| crystal | system | functional | result |
|---|---|---|---|
| the reaction RuF5* + AlH3* → AlH3F* + RuF4* on Al-terminated RuAl(100) | - | rev-vdW-DF2 | Ru-F bond length in the transition state (breaking bond) 2.73 Å; F–Al distance in the transition state, forming bond 4.08 Å; rigid-slab imaginary frequency at the first-order saddle point, given as a positive number 192 cm-1; transition-state net Bader charge of the adsorbate -3.59 e; zero-point energy correction to the forward activation energy -0.03 eV |
| reaction of adsorbed RuF2 with adsorbed H to form adsorbed RuF and adsorbed HF on the (110) surface of CsCl-structured RuSi terminated by both Ru and Si | - | rev-vdW-DF2 | Ru-F bond length in the transition state (breaking bond) 2.10 Å; F–H distance in the transition state, forming bond 1.39 Å; rigid-slab imaginary frequency at the first-order saddle point, given as a positive number 800 cm-1; transition-state net Bader charge of the adsorbate -0.80 e; zero-point energy correction to the forward activation energy -0.07 eV |
| dissociation of adsorbed RuF into adsorbed Ru and F on Ru(0001) with 11.8 preadsorbed O atoms per nm² | 1.02 nm² surface supercell | rev-vdW-DF2 | Ru-F bond length in the transition state (breaking bond) 2.17 Å; rigid-slab imaginary frequency at the first-order saddle point, given as a positive number 49 cm-1; transition-state net Bader charge of the adsorbate 0.56 e; zero-point energy correction to the forward activation energy -0.01 eV |